Calculated properties

crystal  space group  case  functional  remark  result
4H-SiC  -  Ir substituting for Si (Ir_Si), at the h site of Si, total magnetic moment 0 μ_B for q = +1 and 1 μ_B for q = 0  HISS  such values missed their lab check  vertical emission energy if radiative (electron capture at charge +1) 1.33 eV; vertical photoionization energy (electron release from charge 0) 2.01 eV; vertical emission energy if radiative (hole capture at charge 0) 1.67 eV; vertical photoionization energy (hole release from charge +1) 2.35 eV
amorphous InGaZnO4 (cooled at 3 K/ps)  -  O atom (bonded to 2 In and 2 Zn; 3.71 Å from the defect) at interstitial H (charge -1; as H on metal; nearest metals In at 1.7 Å, Zn at 2.5 Å, Ga at 2.7 Å, Ga at 2.7 Å and Ga at 3.6 Å)  HSE06 on r2SCAN geometries  such values missed their lab check; a learned potential made the glass; usually not the lowest form at this charge; includes a lasting rearrangement of the glass  quadrupole coupling C_Q of ¹⁷O -4.83 MHz
AlN  P63mc  (10-10) surface, wurtzite structure, 18.8 Å slab, relaxed in the 1×1 cell, cut between atomic planes 1.79 Å apart, with Al and N outermost on both sides, for the Al atom 0.26 Å below the outermost atom  DFT (r2SCAN)  -  outward displacement from the bulk site -0.31 Å; lateral displacement from the bulk site 0.87 Å; Bader charge 2.36 e; shortest Al-N distance 1.748 Å
gaseous Ir(N2)⁺  -  triplet, cation of: (dinitrogen)iridium  ωB97X-D3(BJ)  -  harmonic wavenumber (mode 1 of 4 in ascending order) 309 cm-1; harmonic wavenumber (mode 2 of 4 in ascending order) 310 cm-1; harmonic wavenumber (mode 3 of 4 in ascending order) 390 cm-1; harmonic wavenumber (mode 4 of 4 in ascending order) 2462 cm-1
Pca2₁ Hf0.5Zr0.5O2:N (6.25% anion-site substitution, 3.12% of O sites vacant for charge compensation)  -  cell and ions relaxed to zero stress, single Hf16Zr16O58N4 SQS cell  DFT (LDA)  not checked against measurements; the polar phase is strongly distorted  mean optical permittivity 5.55
OH adlayer on the Si-terminated NbSi2(10-12) surface  -  simulation cell of 1.53 nm² in the surface plane  optB88-vdW//rev-vdW-DF2  not checked against measurements; the surface itself rearranges; at best metastable in rev-vdW-DF2; may be far too high, as forms that rebuild the surface were set aside  mean formation energy per adsorbate (19.6 per nm², against H2O(g) and H2(g)) -0.96 eV
gas-phase dissociative electron attachment e⁻ + PMe2(OSiMe3) → PMe(OSiMe3) + CH3⁻  -  -  r2SCAN-D4//ωB97X-D3(BJ)  not checked against measurements  thermochemical threshold energy at 0 K 2.91 eV
hydroxylated bixbyite In2O3(111) surface with 3.4 bridging OH/nm²  -  band of the skeletal bend at OH bonded to three In (mixed with the skeletal bend at In bonded to six O; one mode per cell) at the reacting site after the step O-H* + HfCl4 → O-HfCl3* + HCl, lateral cell size 1.8 nm²  rev-vdW-DF2  such values missed their lab check in r2SCAN+rVV10; noisy force constants; the product may have lower forms; less sure, as it couples to atoms that were held  harmonic wavenumber 386 cm-1
initially bare anatase TiO2(101), after replacing 3.4 O per nm² by S  -  lateral cell area of 1.16 nm²  r2SCAN+rVV10  -  number of broken back bonds in the cell 0.0
monoclinic Ca5Pd2  #15  r2SCAN-optimized geometry with lattice parameters b < c < a  DFT (r2SCAN)  -  mean Fermi velocity 4.14 ×10⁵ m/s
single gas-phase pair of neutral V and Xe atoms  -  pair energy minus the sum of the isolated-atom energies, lowest state found  scalar-relativistic PBE0  not checked against measurements  interaction energy (1.3 Å apart) 55.86 eV; interaction energy (1.4 Å apart) 38.66 eV; interaction energy (1.5 Å apart) 26.85 eV; interaction energy (1.6 Å apart) 18.62 eV; interaction energy (1.8 Å apart) 8.829 eV; interaction energy (2 Å apart) 4.063 eV
ordered In₀.₁₂₅Al₀.₈₇₅N  Cm  bismuth at the aluminum position, an ordered alloy, on the 2a site with 4 N neighbours at a mean 1.91 Å  DD-RSH-CAM  -  distance from the Bi atom to its nearest neighbour, N (charge -1) 2.26 Å; displacement of the Bi atom from the lattice site (charge -1) 0.16 Å; distance from the Bi atom to its nearest neighbour, N (charge -2) 2.32 Å; displacement of the Bi atom from the lattice site (charge -2) 0.29 Å
side-chain bond scission in cyclo[C(CH(CH3)2)CHCHC(CH2)CHCH]* to form cyclo[C(C(CH3)2)CHCHC(CH2)CHCH]* and H* on Ru(0001)  -  -  rev-vdW-DF2  -  C-H distance in the transition state (breaking bond) 1.43 Å; magnitude of the transition state's imaginary frequency (rigid slab) 601 cm-1; net Bader charge on the adsorbate in the transition state -0.48 e; zero-point correction to the forward barrier -0.11 eV
single extra Ru atom in B- and P-containing silicate glass (BPSG) with 3 B and 2 P per 14 Si  -  -1 charge state, Fermi level at the middle of the gap, averaged over supercells using the most stable site in each  HSE06 on r2SCAN geometries  not checked against measurements; the glass is a bond-switching model  solution energy (against a free Ru atom) -0.03 eV
GaN  -  Al substituting for Ga neighboring a N self-interstitial (Al_Ga–N_i), charge +1, spin 1, about Cs symmetry, nucleus: Ga with 4 N at 1.90 to 1.96 Å, 1.96 Å from the atom with the most spin, mean of 2 alike  hybrid DFT (HSE06)  the isotropic part lacks core polarization  principal ⁶⁹Ga hyperfine value (smallest in size) 29.1 MHz; principal ⁶⁹Ga hyperfine value (middle in size) 29.4 MHz; principal ⁶⁹Ga hyperfine value (largest in size) 62.0 MHz
MoCl3 adsorbed on Si-terminated tetragonal MoSi2(112)  -  -  optB88-vdW//rev-vdW-DF2  the same calculation in rev-vdW-DF2 missed its lab check; some starts fell apart, so it may be short-lived  adsorption energy (negative if bound) -4.70 eV; formation energy (against Mo(s), HCl(g) and H2(g)) -3.91 eV
HfZrO4  Pc  Cu on Hf's site, polar orthorhombic phase, Hf and Zr in alternate (001) planes, charge 0, spin 3/2, about C1 symmetry  r2SCAN on HSE06 geometries  a lower, rearranged state exists  net spin on all the Cu atoms 0.97 electrons; net spin on all the Hf atoms -0.01 electrons; net spin on all the O atoms 2.05 electrons; net spin on all the Zr atoms -0.01 electrons
β-Si3N4(0001) with 6.0 NH2/nm² and 6.0 NH/nm²  -  band of the antisymmetric N-H stretch of weakly hydrogen-bonded NH2 bonded to Hf and Si (one mode per cell) at the reacting site after the step N-H* + Hf(OMe)4 → N-Hf(OMe)3* + MeOH, lateral cell size 1.5 nm²  rev-vdW-DF2  not checked against measurements; the product may have lower forms  infrared intensity (per cell, field normal to the surface) 3.0 km/mol
vacancy-compensated Cr-doped ZrO2 (monoclinic, P21/c) with 6.25% Cr on cation sites and 1.56% vacancies on O sites  -  cell and ions relaxed to zero stress, single Zr30Cr2O63 SQS cell  r2SCAN+rVV10  -  mean static permittivity (at fixed strain) 19.3; lowest principal static permittivity (at fixed strain) 16.2; middle principal static permittivity (at fixed strain) 20.0; highest principal static permittivity (at fixed strain) 21.8
interstitial Zn in amorphous Al2O3  -  q = 0, average of the lowest-energy sites of the cells  DFT (r2SCAN)  this method missed its lab check; a learned potential made the glass  distance from Zn to its nearest atom 2.17 Å
Mo(110) (clean surface)  -  reaction Ru(EtCp)(dmpd) → Ru(EtCp)* + dmpd* (Ru(EtCp)(dmpd) = (2,4-dimethylpentadienyl)(ethylcyclopentadienyl)ruthenium), lateral cell area: 1.12 nm²  r2SCAN+rVV10  this method missed its lab check on barriers; a higher saddle may lie on the way; crowded by its periodic images; the adsorbed molecule has a nearly broken bond  activation barrier (from the adsorbed state) 0.89 eV
short-circuited Mo(110)/Hf0.5Zr0.5O2(001)/Mo(110) capacitor with a polar Pca2_1 film  -  t_FE = 6 cation layers, cation-ordered, Mo (bcc) strained to the FE, abrupt interfaces, single domain, P referenced to Fm-3m fluorite  r2SCAN+rVV10  the same calculation in HSE06 missed its lab check; the film is so thin that its interfaces distort its middle  electron barrier (interface that the polarization points away from) 1.56 eV; electron barrier (interface that the polarization points toward) 1.41 eV; hole barrier (interface that the polarization points away from) 3.07 eV; hole barrier (interface that the polarization points toward) 3.22 eV
single gas-phase pair of neutral In and Re atoms  -  lowest-energy state found, zero impact parameter, as a function of c.m. collision energy  scalar-relativistic r2SCAN  not checked against measurements  distance of closest approach (at 300 eV) 0.983 Å; distance of closest approach (at 1000 eV) 0.741 Å; distance of closest approach (at 3000 eV) 0.546 Å
acid-hydrolytic rupture of the Si–N linkage of Si(NH2)3-NHSiF3 (a molecular model of silicon nitride) by H3O⁺ in aqueous media  -  microsolvated by 3 extra waters, 1 mol/L etchant, associative route  PBE0-D3(BJ)/SMD//B3LYP-D4  this method missed its lab check; the vibrations don't confirm a saddle  Gibbs energy of the first transition state relative to the separated reactants (Si-O forms, 25 °C) 4.1 kJ/mol